Crystal & Space group & Case & Functional & Result \\
\hline
Fe$_{7}$Al & Fm$\bar{3}$m & in the unit cell of Ni$_{7}$Al & revTPSS & density of states N(E) averaged over approximately E$_{F}$ ± 0.2 eV 1.173 states/eV per atom; spin polarisation of the electronic states near the Fermi level 0.16 %; largest local magnetic moment (spin contribution) 2.157 Bohr magnetons \\
PdCo$_{2}$PtSn$_{2}$ & P3m1 & in the unit cell of PdCo$_{2}$PtGe$_{2}$ & DFT-LDA & density of states N(E) averaged over approximately E$_{F}$ ± 0.2 eV 0.602 states/eV per atom \\